Computed values

According to r²SCAN, rock-salt GaN (space group Fm-3m) (+4.5% biaxial strain in the (110) plane, other dimensions held) has a lowest optical phonon at the zone centre (negative if imaginary) of -149.7 cm⁻¹.
According to MACE-MPA-0 (machine-learned potential), trigonal Nb₄TiMo (space group No. 164) has a lowest optical phonon at the zone centre (negative if imaginary) of 131.8 cm⁻¹.